First-principles data

When Au2SnBi in P-6m2 is calculated with BEEF-vdW, the density of states N(E) averaged over approximately EF ± 0.4 eV is 0.408 states/eV per atom.
When bromine substituting for iodine (BrI) in BiSeI (bismuth selenide iodide) in #62 (1 out of 8) is calculated with PET-OMat-S+D3(BJ) (machine-learned potential), the substitution energy E_sub is -0.29 eV.
We ran PBEsol on the (110) facet of AuMgSb in #216 (9.1 Å thick layer) and found that its E_surf is 0.72 J/m2.
When Mg2Hg5Te7 in Cm is calculated with vdW-DF3-opt2, the computed energy gap between occupied and unoccupied states is 0.000 eV.
We ran PBEsol on a neutral In vacancy in Ag8In2Sn in P-1 (33-atom cell, from the pure elements) and found that its ΔEf is 0.91 eV.
When a neutral Mg vacancy (next to 4 Ag and 10 Mg) in Mg6Ag2Ga in P-3m1 (36-atom cell) is calculated with LDA, the density of states N(E) averaged over approximately EF ± 0.4 eV is 0.308 states/eV per atom.
We ran r2SCAN on Sn substituting for Sb in MgCuSb in Pnma (1 in 16) and found that its substitution energy E_sub is 0.47 eV.
When Au substituting for Co in SrCo2Al9 in P6/mmm (1 in 4) is calculated with SG4, the density of states N(E) averaged over approximately EF ± 0.4 eV is 0.280 states/eV per atom.